| compound | symmetry | system | measured | method | result |
|---|---|---|---|---|---|
| MoSe2 (molybdenum diselenide) | No. 187 | at 1 GPa | MoSe2 (P63/mmc) at ambient pressure: smallest direct gap 1.42 eV (bulk) | DD-RSH-CAM | calculated smallest direct gap 2.061 eV; median photon energy of the optical transitions 4.513 eV |
| PSnF7 | No. 2 | - | - | rVV10 | calculated smallest direct gap 4.753 eV |
| BiAlBr6 | R-3 | - | - | DD-r2SCANH | calculated smallest direct gap 3.945 eV; median photon energy of the optical transitions 6.413 eV |
| CaK2Se2 | P-3m1 | - | - | HSE | calculated smallest direct gap 3.037 eV; m_h* (harmonic average over directions) 2.296 m₀ |
| SrCaCu2As2 | No. 164 | +1.5% uniaxial strain along [0001] | - | HSE | calculated smallest direct gap 0.881 eV |
| CO2 (carbon dioxide) | No. 60 | -2.25% biaxial strain in the (100) plane, other dimensions held | - | r2SCAN0 | calculated smallest direct gap 9.504 eV |
| KAlSe2 | No. 122 | at 8 GPa | - | HSE | calculated smallest direct gap 3.828 eV |
| C8H7AsO2 | P21 | - | - | PBE0+SOC | calculated smallest direct gap 4.358 eV |
| Ga5H9 | No. 107 | at 2 GPa | - | GW (G₀W₀@PBEsol) | calculated smallest direct gap 3.535 eV; median photon energy of the optical transitions 6.426 eV |
| Pb3Mg2Se5 | No. 166 | +1% biaxial strain in the (11-20) plane | - | GGA-PBEsol | calculated smallest direct gap 0.508 eV |
| SrVAsO6 | P312 | on the lattice of BaVAsO6 | - | GGA-PBEsol | calculated smallest direct gap 1.605 eV |
| AgLiWO4 | I-4 | - | - | GW (G₀W₀@HSE06) | calculated smallest direct gap 5.798 eV |